## MgZn2Te3 (space group P-4m2, no. 115)
PBE results
orientationally averaged effective hole mass (harmonic average): 0.292 m_e

## aluminium niobate (space group P-4m2, no. 115)
optB86b-vdW results
remark: doubtful
orientationally averaged effective hole mass (harmonic average): 1.072 m_e

## ordered SnS0.25Se1.75 (space group Pm, no. 6)
TPSS results
remark: doubtful
orientationally averaged effective hole mass (harmonic average): 0.465 m_e

## GaAlBP3 (space group P3m1, no. 156)
PBE results
orientationally averaged effective hole mass (harmonic average): 0.346 m_e

## magnesium sulphide (space group P6_3mc, no. 186), (11-20) biaxial strain, ε = -2.25%
PBEsol results
orientationally averaged effective hole mass (harmonic average): 0.668 m_e
strain-induced change in total energy: 5.039 meV per atom
average in-plane stress (tensile positive): -1.496 GPa

## ZnGeCSe (space group I2_12_12_1, no. 24)
r2SCAN results
orientationally averaged effective hole mass (harmonic average): 0.201 m_e

## Ba2ZrPbO6 (space group P4/mmm, no. 123)
PBE results
remark: doubtful: the gap is so narrow that the bands may be inverted
orientationally averaged effective hole mass (harmonic average): 1.564 m_e

## Al7PAs5Sb (space group R3m)
PBEsol results
remark: doubtful: the gap is so narrow that the bands may be inverted
orientationally averaged effective hole mass (harmonic average): 0.283 m_e